First-principles data

* LaZnSi (space group I4_1md): optB86b-vdW average DOS within approximately ±0.2 eV of the Fermi level 0.730 states/eV per atom
* Ti5In (space group Cmmm): HSE06 average DOS within approximately ±0.2 eV of the Fermi level 0.933 states/eV per atom